Calculations on V2Se in P4/nmm with r2SCAN+D3(BJ) yield a density of states within about 0.4 eV of the Fermi energy of 0.748 states/eV per atom.

Calculations on CaZrBi2 in C2/m with r²SCAN yield a density of states within about 0.4 eV of the Fermi energy of 0.267 states/eV per atom.

With GGA-PBEsol, we obtain for BaSrRh4Ge2As2 in Amm2 a density of states within about 0.4 eV of the Fermi energy of 0.474 states/eV per atom, a G_H of 40.13 GPa, an isotropic Young's modulus in the Voigt–Reuss–Hill (VRH) scheme of 101.8 GPa, a largest normal-mode wavenumber at the simulation cell's Brillouin-zone center of 262.2 cm-1, a formation energy referenced to the I4mm phases of BaRh2GeAs and SrRh2GeAs of 12.27 meV atom⁻¹ and a Poisson's ratio (Voigt–Reuss–Hill average) of 0.269.

Calculations on W2RhCuAl8 in P312 with r²SCAN yield a density of states within about 0.4 eV of the Fermi energy of 0.476 states/eV per atom.

Calculations on SrCaCoAl in Cm with HSE yield a density of states within about 0.4 eV of the Fermi energy of 0.640 states/eV per atom.

With HSE, we obtain for Sc3GaSi2 in Immm a density of states within about 0.4 eV of the Fermi energy of 0.388 states/eV per atom and a largest normal-mode wavenumber at the simulation cell's Brillouin-zone center of 342.6 cm-1.

Calculations on FePd in Fddd with r²SCAN yield a density of states within about 0.4 eV of the Fermi energy of 0.811 states/eV per atom, a spin polarization near E_F of -70.68 % and a largest local spin magnetic moment μ_spin of 3.275 Bohr magnetons. Experimentally, FePd (CuAu (L1_0) type, ordered, P4/mmm) has an ordered moment of 2.9 μB (for Fe, extrapolated to 0 K, neutron diffraction and magnetization).

With DFT-LDA, we obtain for Zr2N in Pnnm a density of states within about 0.4 eV of the Fermi energy of 0.539 states/eV per atom.